Simulation summary

| formula | case | method | remark | base-10 logarithm of the equilibrium fractional coverage of the intact adsorbate at 250 °C, without reactions |
|---|---|---|---|---|
| amorphous SiO2 surface with an OH density of 4.1 nm⁻² | trimethylindium adsorbed on a full inhibitor layer of (dimethylamino)trimethylsilane (bound by SiMe3(NMe2) + H* → SiC3H9* + C2H7N; 2.8 per nm²), less one molecule per cell,, 10 Pa gas pressure, 1.45 nm² cell | transition-state theory on HSE06-D3(BJ)//r²SCAN+rVV10 | not checked against measurements; one patch of a glass that a learned potential made; the slab has a lower form; with estimated vibrations | -8.3 |